DFT results

With PET-OMAD-S (machine-learned potential), we obtain for Au5In (P4/mmm) (remark: without LO-TO splitting) an ω_max(Γ) of 147 1/cm.